1. chalcopyrite CuBSe2, Zn_Cu, 1 in 10: DFT-HSE06 calculated largest energy gap near the Fermi level 2.320 eV, calculated E_LUMO − E_HOMO 0.000 eV
2. tetragonal Ti3Mo2Co(110) (P4/mmm), 8.7 Å film: DFT-r2SCAN (remark: doubtful) net magnetic moment μ 0.13 Bohr magnetons per atom
3. orthorhombic Sc4PdGa3 (Pmm2), Vac_Ga^{×} (site 1 of 3), 32-atom cell: DFT-HSE06 N(E) within ~0.4 eV of EF 0.554 states/eV per atom
4. orthorhombic Nb5Au(100) (Cmmm), 4.6 Å film: DFT-PBEsol N(E) within ~0.2 eV of EF 1.145 states/eV per atom